Calculated properties

r²SCAN+rVV10 gives PbAs<sub>2</sub>O<sub>6</sub> (space group No. 162) an E<sub>form</sub> of -1.45 eV atom⁻¹.

r²SCANh gives NbO(AsO<sub>4</sub>) (space group No. 85) a calculated bandgap energy of 4.68 eV.

r²SCAN+rVV10 gives Hf3Zr9O4 (space group R32) a mean atomic volume of 17.6 Å³ per atom.

BEEF-vdW predicts that SrMg<sub>8</sub>Ga<sub>4</sub> (space group No. 139) has a magnetic moment of 0.00 μB/atom.

DFT-HSE06 predicts that ZnInAsTe (space group R3m) (carriers: electrons) has a minimum direct CB1–CB2 splitting near the CBM (HSE06, up to 5 eV) of 1.47 eV.

band alignment in G0W0 (on r²SCAN's bands) predicts that the (110) surface of Bi4Ge3O12 (space group I-43d) has a G0W0 ionization potential of the most stable surface of 7.94 eV and an electron affinity χ of the lowest-energy surface from G_0W_0 of 2.31 eV.

DFT-r2SCAN predicts that a (11-1)-oriented surface of Ca<sub>15</sub>SnGe<sub>16</sub>O<sub>48</sub> (space group No. 8) (remark: perhaps lowered by a distortion) has an E<sub>surf</sub> of 1.27 J/m^2.

DFT-r2SCAN gives Ti<sub>3</sub>V<sub>3</sub>Ge<sub>5</sub> (space group No. 12) a magnetic moment of 0.00 μB/atom.

DFT-r2SCAN gives Rh<sub>2</sub>HfAl (space group No. 139) a mean atomic volume of 15.3 Å³ per atom.

r²SCAN+rVV10 predicts that the (20-1) surface of Sc3NiSi3 (space group C2/m) (no spin) has an E<sub>surf</sub> of 1.45 J/m^2.

DFT-r2SCAN predicts that O in an interstitial position in TiAs (space group No. 194) has an O–host binding energy for a single guest atom of 1.10 eV, a partial atomic volume of a single added O atom of 9.6 Å^3 and a difference in total cell magnetic moment (with minus without one interstitial O atom) of 0.00 Bohr magnetons.

r²SCAN+rVV10 predicts that GeAs<sub>4</sub>Se<sub>8</sub> (space group No. 216) has a bulk elastic modulus of 40 GPa.

DFT-r2SCAN predicts that YRhGe (space group Pnma) has an elastic shear modulus of 61 GPa and a Young modulus of 157 GPa.

DFT-r2SCAN gives Ca<sub>2</sub>FeN<sub>2</sub> (space group No. 12) an E<sub>form</sub> of -0.91 eV atom⁻¹.

r²SCAN+rVV10, against HSE06's band edges predicts that N in an interstitial position in ordered MgSe<sub>0.75</sub>S<sub>0.25</sub> (space group No. 160) has a donor level below the CBM of 2.37 eV, an acceptor ionisation energy (E<sub>A</sub> − E<sub>V</sub>) of 2.00 eV and an ionisation energy of the defect's deepest level with respect to the closer band edge of 1.69 eV.

DFT-r2SCAN predicts that CuGeSiP<sub>3</sub> (space group No. 8) has an elastic shear modulus of 60 GPa and a Young modulus of 150 GPa.

DFT-r2SCAN gives Sc<sub>2</sub>CoCuSn<sub>2</sub> (space group No. 26) an elastic shear modulus of 45 GPa and a Young modulus of 117 GPa.

DFT-PBEsol gives Nb<sub>2</sub>PdSe<sub>6</sub> (space group No. 12) a mean atomic volume of 21.6 Å³ per atom.

DFT-r2SCAN gives Zn2InGaO5 (space group R3m) a mass density of 6.22 g/cm3, an E<sub>compound</sub> − E<sub>competing</sub> phases of 17 meV atom⁻¹ and a cohesive energy per atom of 4.31 eV atom⁻¹.

DFT-r2SCAN gives a (310)-oriented surface of Y<sub>5</sub>Nb<sub>2</sub>O<sub>12</sub> (space group No. 12) an E<sub>surf</sub> of 1.20 J/m^2.

DFT-r2SCAN predicts that LaTa<sub>2</sub>Ge<sub>2</sub> (space group No. 139) has an elastic shear modulus of 61 GPa and a Young modulus of 158 GPa.

r²SCAN+rVV10 predicts that La<sub>2</sub>MgSb<sub>4</sub> (space group No. 115) has a bulk elastic modulus of 55 GPa.

DFT-HSE06 gives NbVO<sub>5</sub> (space group No. 129) a calculated bandgap energy of 3.08 eV.

r²SCAN+rVV10 predicts that the (012) surface of TaIrSi (space group Pnma) has an E<sub>surf</sub> of 2.99 J/m^2.